crystal, symmetry, theory, vibrational free energy F_vib at T = 50 K [meV per atom], vibrational free energy F_vib at T = 100 K [meV per atom], vibrational free energy F_vib at T = 200 K [meV per atom], vibrational free energy F_vib at T = 298 K [meV per atom], vibrational free energy F_vib at T = 600 K [meV per atom], vibrational free energy F_vib at T = 1000 K [meV per atom]
monoclinic LiHoO2, "P21/c, monoclinic", DFT (r2SCAN), 62, 61, 51, 34, -54, -228
vimsite (calcium metaborate dihydrate), -, DFT (r2SCAN), 170, 170, 165, 156, 105, -5
tetragonal Be2SeS, "I-42d, tetragonal", DFT (r2SCAN), 68, 66, 59, 44, -38, -202
hexagonal YPO4, P6222, DFT (r2SCAN), 89, 87, 79, 64, -12, -166
rhombohedral Sc2GeSe, "R-3m, rhombohedral", DFT (r2SCAN), 33, 30, 14, -14, -140, -366
monoclinic RuAsTe, "P21/c, monoclinic", DFT (r2SCAN), 35, 33, 17, -9, -130, -351
trigonal SrGe4O9, "P321, trigonal", DFT (r2SCAN), 76, 74, 65, 49, -34, -198
Sc2SiO5, I41/amd, DFT (r2SCAN), 80, 80, 73, 60, -13, -164
monoclinic Zr2NiP, "P21/m, monoclinic", DFT (r2SCAN), 37, 35, 21, -4, -122, -337
hexagonal La3FeInS7, "P63, hexagonal", DFT (r2SCAN), 32, 28, 8, -22, -156, -394
trigonal ScAlIrO6, "P-31c, trigonal", DFT (r2SCAN), 77, 76, 70, 57, -15, -165
monoclinic cobalt pyroarsenate, "Cm, monoclinic", r2SCAN+U, 72, 70, 60, 42, -46, -218
orthorhombic NaAlP2S6, "Fdd2, orthorhombic", DFT (r2SCAN), 51, 48, 35, 13, -94, -294
monoclinic Gd2SCl4, "C2/c, monoclinic", DFT (r2SCAN), 29, 24, 3, -29, -169, -416
Na2ZnS2, Ibam, DFT (r2SCAN), 31, 27, 8, -21, -155, -393
trigonal NiPtF6, "P-31c, trigonal", r2SCAN+U, 58, 57, 46, 27, -68, -250